Simulation summary

gas-phase EI fragmentation MoOCl3 + e⁻ → [MoCl3]⁺ + O + 2e⁻ / CCSD(T)//ωB97X-D3(BJ) (remark: not checked against measurements; some of this molecule's thresholds have a large triples correction) / 0 K thermochemical threshold energy 15.13 eV
the gas-phase dissociative electron attachment e⁻ + Ta(SiMe3)F4 → TaF4 + SiMe3⁻ / PBE0-D3(BJ)//ωB97X-D3(BJ) (remark: not checked against measurements) / 0 K thermochemical threshold energy 1.75 eV
dissociative electron attachment to gas-phase MoF3Cl yielding F⁻ and MoF2Cl / r2SCAN-D4//ωB97X-D3(BJ) (remark: not checked against measurements) / 0 K thermochemical threshold energy 1.50 eV
gas-phase EI fragmentation RuF(OH) + e⁻ → [Ru(OH)]⁺ + F + 2e⁻ / B2GP-PLYP-D3(BJ)//ωB97X-D3(BJ) (remark: not checked against measurements) / 0 K thermochemical threshold energy 12.74 eV
gas-phase dissociative ionization e⁻ + InMe(OH2) → In(OH2) + CH3⁺ + 2 e⁻ / r2SCAN-D4//ωB97X-D3(BJ) (remark: not checked against measurements) / 0 K thermochemical threshold energy 12.27 eV
the gas-phase dissociative electron attachment e⁻ + SiHBr2I → SiHBr2 + I⁻ / r2SCAN-D4//ωB97X-D3(BJ) (remark: not checked against measurements) / 0 K thermochemical threshold energy -0.05 eV
gas-phase dissociative ionization e⁻ + NiCl2(SMe2) → NiCl(SMe2) + Cl⁺ + 2 e⁻ / ωB97M-V//ωB97X-D3(BJ) (remark: not checked against measurements; the double hybrid and the other functionals disagree) / 0 K thermochemical threshold energy 16.15 eV
gas-phase dissociative ionization e⁻ + BCl(NMe3) → B(NMe3)⁺ + Cl + 2 e⁻ / B2GP-PLYP-D3(BJ)//ωB97X-D3(BJ) (remark: not checked against measurements) / 0 K thermochemical threshold energy 9.94 eV
the gas-phase dissociative ionization e⁻ + AlEtCl2 → AlCl2 + C2H5⁺ + 2 e⁻ / r2SCAN-D4//ωB97X-D3(BJ) (remark: not checked against measurements) / 0 K thermochemical threshold energy 11.31 eV
H⁻ formation from gaseous MnH(CO) by electron-induced ion-pair dissociation, leaving Mn(CO)⁺ / PBE0-D3(BJ)//ωB97X-D3(BJ) (remark: not checked against measurements) / 0 K thermochemical threshold energy 8.63 eV
gas-phase dissociative ionization e⁻ + dmamp → (CH3)2NCH2C(O)CH3⁺ + CH3 + 2 e⁻, parent molecule: 1-dimethylamino-2-methyl-2-propoxyl radical / ωB97M-V//ωB97X-D3(BJ) (remark: not checked against measurements) / 0 K thermochemical threshold energy 7.81 eV
gas-phase DEA channel GaH2(NH3) + e⁻ → GaH(NH3)⁻ (as loosely bound fragments) + H / CCSD(T)//ωB97X-D3(BJ) (remark: not checked against measurements) / 0 K thermochemical threshold energy 2.04 eV
gas-phase dissociative electron attachment e⁻ + SiH2(OtBu) → SiH2⁻ + OtBu / PBE0-D3(BJ)//ωB97X-D3(BJ) (remark: not checked against measurements) / 0 K thermochemical threshold energy 2.56 eV
dissociative electron attachment to gas-phase Mo(O)H yielding O⁻ and MoH / PBE0-D3(BJ)//ωB97X-D3(BJ) (remark: not checked against measurements) / 0 K thermochemical threshold energy 4.25 eV
the gas-phase dissociative ionization e⁻ + Ir(O2CH)2 → Ir(O2CH) + O2CH⁺ (rearranged) + 2 e⁻ / ωB97M-V//ωB97X-D3(BJ) (remark: not checked against measurements; a ground state's spin is unsure) / 0 K thermochemical threshold energy 12.49 eV
process BiS(g) + e⁻ → Bi(g) + S⁺(g) + 2e⁻ / CCSD(T)//ωB97X-D3(BJ) (remark: not checked against measurements) / 0 K thermochemical threshold energy 13.41 eV